DFT-LDA run on PbCdS2 (space group P3m1, trigonal) finished: formation energy = -0.48 eV/atom
GGA-PBEsol run on cubic perovskite cesium cadmium fluoride (space group Pm-3m, cubic) finished: formation energy = -2.46 eV/atom
GGA-PBEsol run on K2CdGeSe4 (space group I-4) finished: formation energy = -0.76 eV/atom
optB88-vdW run on NbMo2Pt2Ge6 (space group Cm, monoclinic) (remark: doubtful: it includes the strain energy of another functional's geometry) finished: formation energy = 0.04 eV/atom
r2SCAN meta-GGA run on In2Ga3Al3As8 (space group P3m1, trigonal), P3m1 configuration, 30% heteroatomic pairs finished: formation energy = -0.47 eV/atom
mBEEF run on TiVWCo9 (space group R3m, rhombohedral) (remark: doubtful: it includes the strain energy of another functional's geometry) finished: formation energy = -0.10 eV/atom
AM05 run on TiNb2Sn (space group P42/mmc, tetragonal) (remark: doubtful: it includes the strain energy of another functional's geometry) finished: formation energy = -0.25 eV/atom
r2SCAN meta-GGA run on LaBiO3 (space group P-3m1, trigonal) finished: formation energy = -2.49 eV/atom
r2SCAN+rVV10 run on SnHfMoS6 (space group P3m1, trigonal) finished: formation energy = -1.01 eV/atom
PET-OMAD-S (machine-learned potential) run on cinnabar (mercury sulfide) (space group P3221, trigonal) (remark: doubtful: it includes the strain energy of another functional's geometry) finished: formation energy = -0.19 eV/atom [measured: formation enthalpy = -58.2 kJ/mol (298 K, red form)]
r2SCAN meta-GGA run on AgScSeS (space group R3m, rhombohedral) finished: formation energy = -1.34 eV/atom
r2SCAN meta-GGA run on MgCdO2 (space group P4/nmm, tetragonal) finished: formation energy = -2.02 eV/atom
PET-OMat-S (machine-learned potential) run on NaRb2Ag3BiSb (space group R3m, rhombohedral) finished: formation energy = -0.22 eV/atom
r2SCAN meta-GGA run on TaMoW2Co8 (space group P3m1, trigonal) finished: formation energy = 0.12 eV/atom
MACE-MPA-0 (machine-learned potential) run on Ag2CdGeSe3Te (space group Cm) finished: formation energy = -0.29 eV/atom
SG4 run on InAg2Sb (space group P21/m, monoclinic) (remark: doubtful: it includes the strain energy of another functional's geometry) finished: formation energy = 0.03 eV/atom
PET-OMat-S (machine-learned potential) run on Ir2GeSi (space group P4/nmm, tetragonal) finished: formation energy = -0.27 eV/atom
r2SCAN meta-GGA run on Mg3STe2 (space group Imm2) finished: formation energy = -1.23 eV/atom
GGA-PBEsol run on ZrTi2Pt2NiGe3 (space group P1, triclinic), P1 configuration, 50% heteroatomic pairs finished: formation energy = -0.86 eV/atom
vdW-DF run on Ta2CrOs (space group P4/mmm) finished: formation energy = -0.30 eV/atom
MACE-MPA-0 (machine-learned potential) run on magnesium orthostannate (space group Cmc21, orthorhombic) finished: formation energy = -2.33 eV/atom
mBEEF run on TaMo6 (space group R-3m, rhombohedral) (remark: doubtful: it includes the strain energy of another functional's geometry) finished: formation energy = -0.07 eV/atom
GGA-PBEsol run on zinc aluminum telluride (space group P-42m, tetragonal) finished: formation energy = -0.40 eV/atom
r2SCAN meta-GGA run on Al5AsSe4 (space group Immm, orthorhombic) finished: formation energy = -0.45 eV/atom
MACE-MPA-0 (machine-learned potential) run on dicalcium ruthenate (space group I4/mmm, tetragonal) finished: formation energy = -2.21 eV/atom
GGA-PBEsol run on Ta2CoB2 (space group Immm, orthorhombic) finished: formation energy = -0.75 eV/atom
MS1 run on VCr2AlB4 (space group Pmmm, orthorhombic) finished: formation energy = -0.46 eV/atom
SevenNet-0 (machine-learned potential) run on Cs2NbVS4 (space group P-6m2, hexagonal) finished: formation energy = -0.92 eV/atom
MACE-MPA-0 (machine-learned potential) run on ZrPd2RuSi4 (space group Pm, monoclinic) finished: formation energy = -0.54 eV/atom
r2SCAN-L run on Te4As3PSe2 (space group Cm, monoclinic) (remark: doubtful: it includes the strain energy of another functional's geometry) finished: formation energy = 0.03 eV/atom
DFT-LDA run on SrSiS3 (space group Pm-3m, cubic) finished: formation energy = -1.10 eV/atom
SevenNet-0 (machine-learned potential) run on Zr3Ni2Cu (space group P4/mmm) finished: formation energy = -0.26 eV/atom